Within DFT (r2SCAN), orthorhombic Ta2Ni3Se8 [Pbam] is found to have a density of 6.92 g/cm³, an energy above competing phases of -34 meV/atom and a cohesive energy of 4.54 eV/atom.
Within a photodiode's simulation (drift-diffusion, with HSE06's gap and AMSET on r2SCAN's bands), ilmenite-type ZnSnO3 [R-3] (remark: for evenly absorbed light, since the calculation absorbs none) is found to have a photodiode bandwidth of 5.74 GHz and a saturation current density of 3050.5 A/cm².
fluorite-type CoSi2 [Fm-3m] was studied in phonons alone in r2SCAN, at 300 K, where its mean free path of electrons at 300 K in r2SCAN equals 11.0 nm.
The (01-13) facet of trigonal Mn4Fe2Ga3 [P-3m1] was studied in DFT (r2SCAN), where its surface energy equals 1.46 J/m².